{"compound": "MgYGaGe2", "space_group": "#156", "method": "r2SCAN+SOC", "electronic density of states near the Fermi level (within about 0.2 eV) [states/eV per atom]": 0.130}
{"compound": "V4CuGa", "space_group": "#65", "method": "OFR2", "electronic density of states near the Fermi level (within about 0.2 eV) [states/eV per atom]": 1.345}
{"compound": "NbRuCu2", "space_group": "P4/mmm", "system": "on the lattice of NbRuIr2", "method": "r2SCAN", "electronic density of states near the Fermi level (within about 0.2 eV) [states/eV per atom]": 0.669, "average electron speed at the Fermi level [10⁵ m/s]": 3.569, "intraband plasma frequency ωp (isotropic average) [eV]": 4.443, "unscreened plasma energy in the basal plane [eV]": 4.966, "unscreened plasma frequency along c [eV]": 3.147, "orientation-averaged ρλ product [10⁻¹⁶ Ω m²]": 11.13}
{"compound": "Ca3AuSn2", "space_group": "P4/mmm", "method": "WC", "electronic density of states near the Fermi level (within about 0.2 eV) [states/eV per atom]": 0.476}
{"compound": "HfCuAl2", "space_group": "#123", "method": "optB88-vdW", "electronic density of states near the Fermi level (within about 0.2 eV) [states/eV per atom]": 0.353, "average electron speed at the Fermi level [10⁵ m/s]": 6.270}
{"compound": "hexagonal WC", "space_group": "P-6m2", "system": "-1.5% biaxial strain in the (11-20) plane", "method": "r2SCAN+SOC", "electronic density of states near the Fermi level (within about 0.2 eV) [states/eV per atom]": 0.137, "energy difference ΔE with respect to the unstrained lattice [meV atom⁻¹]": 13.87, "mean in-plane stress (negative in compression) [GPa]": -14.45}
{"compound": "HfPt2Ga", "space_group": "#194", "system": "under biaxial strain of -0.75% in the (11-20) plane", "method": "HSE06", "electronic density of states near the Fermi level (within about 0.2 eV) [states/eV per atom]": 0.306, "energy difference ΔE with respect to the unstrained lattice [meV atom⁻¹]": 2.024, "mean in-plane stress (negative in compression) [GPa]": -2.593}
{"compound": "NbWIr2", "space_group": "Pmmm", "method": "PBEsol", "electronic density of states near the Fermi level (within about 0.2 eV) [states/eV per atom]": 0.685, "average electron speed at the Fermi level [10⁵ m/s]": 5.905, "arithmetic mean of the Voigt and Reuss shear moduli [GPa]": 158.9, "Hill-averaged Young's modulus [GPa]": 409.1, "intraband plasma frequency ωp (isotropic average) [eV]": 7.702, "orientation-averaged ρλ product [10⁻¹⁶ Ω m²]": 6.251}
{"compound": "Ta3VC2", "space_group": "#6", "method": "HSE06", "electronic density of states near the Fermi level (within about 0.2 eV) [states/eV per atom]": 0.250}
{"compound": "WMoSn", "space_group": "#139", "system": "under biaxial strain of +1% in the (001) plane", "method": "HSE06", "electronic density of states near the Fermi level (within about 0.2 eV) [states/eV per atom]": 0.231, "energy difference ΔE with respect to the unstrained lattice [meV atom⁻¹]": 4.180, "mean in-plane stress (negative in compression) [GPa]": 3.668}
{"compound": "Ca2Pt3Si", "space_group": "#166", "method": "PBEsol", "electronic density of states near the Fermi level (within about 0.2 eV) [states/eV per atom]": 0.465, "arithmetic mean of the Voigt and Reuss shear moduli [GPa]": 58.57, "Hill-averaged Young's modulus [GPa]": 153.9, "second-order elastic constant C11 [GPa]": 250.0, "second-order elastic constant C12 [GPa]": 81.63, "second-order elastic constant C13 [GPa]": 85.55}
{"compound": "PtB", "space_group": "#63", "system": "with the lattice vectors of NiB", "method": "LDA", "electronic density of states near the Fermi level (within about 0.2 eV) [states/eV per atom]": 0.164, "average electron speed at the Fermi level [10⁵ m/s]": 9.295}
{"compound": "CdIr2Sn2", "space_group": "P-3m1", "system": "+2% biaxial strain in the (0001) plane", "method": "SCAN", "electronic density of states near the Fermi level (within about 0.2 eV) [states/eV per atom]": 0.411, "energy difference ΔE with respect to the unstrained lattice [meV atom⁻¹]": 9.567, "mean in-plane stress (negative in compression) [GPa]": 4.086}
{"compound": "TiNbSe4", "space_group": "#10", "system": "under biaxial strain of +2% in the (001) plane", "method": "GFN1-xTB (tight binding)", "remark": "doubtful: it relaxed to a cell whose proportions differ from the given one's by over 8%", "electronic density of states near the Fermi level (within about 0.2 eV) [states/eV per atom]": 1.462, "energy difference ΔE with respect to the unstrained lattice [meV atom⁻¹]": 3.734, "mean in-plane stress (negative in compression) [GPa]": 1.392}
{"compound": "LaYPS", "space_group": "#160", "method": "HSE06", "electronic density of states near the Fermi level (within about 0.2 eV) [states/eV per atom]": 0.299, "average electron speed at the Fermi level [10⁵ m/s]": 7.623}
{"compound": "GeCu", "space_group": "#194", "method": "HSE06", "electronic density of states near the Fermi level (within about 0.2 eV) [states/eV per atom]": 0.284}
{"compound": "Ta5Pd", "space_group": "Cmmm", "method": "HSE06", "electronic density of states near the Fermi level (within about 0.2 eV) [states/eV per atom]": 0.616}
{"compound": "Pb2TiNbO6", "space_group": "#123", "system": "under biaxial strain of +2% in the (001) plane", "method": "PBEsol", "electronic density of states near the Fermi level (within about 0.2 eV) [states/eV per atom]": 0.259, "energy difference ΔE with respect to the unstrained lattice [meV atom⁻¹]": 11.13, "mean in-plane stress (negative in compression) [GPa]": 6.753}
{"compound": "CuAg3", "space_group": "#187", "method": "r2SCAN", "electronic density of states near the Fermi level (within about 0.2 eV) [states/eV per atom]": 0.278, "intraband plasma frequency ωp (isotropic average) [eV]": 8.886, "unscreened plasma energy in the basal plane [eV]": 8.938, "unscreened plasma frequency along c [eV]": 8.780, "orientation-averaged ρλ product [10⁻¹⁶ Ω m²]": 8.318, "bulk resistivity × MFP, basal plane [10⁻¹⁶ Ω m²]": 8.015}
{"compound": "PdAuSn2", "space_group": "P-3m1", "method": "AM05", "electronic density of states near the Fermi level (within about 0.2 eV) [states/eV per atom]": 0.357}
{"compound": "ordered ZrS1.5Te0.5", "space_group": "#156", "method": "AM05+SOC", "electronic density of states near the Fermi level (within about 0.2 eV) [states/eV per atom]": 0.254}
{"compound": "ordered CuSn0.5Si0.5S2", "space_group": "#121", "system": "with the lattice vectors of Cu2CoSiS4", "method": "LDA", "electronic density of states near the Fermi level (within about 0.2 eV) [states/eV per atom]": 0.140}
{"compound": "RuCuAl6", "space_group": "Cmmm", "method": "TASK", "electronic density of states near the Fermi level (within about 0.2 eV) [states/eV per atom]": 0.325}
{"compound": "Ta2WTi3", "space_group": "Amm2", "method": "rVV10", "electronic density of states near the Fermi level (within about 0.2 eV) [states/eV per atom]": 1.385}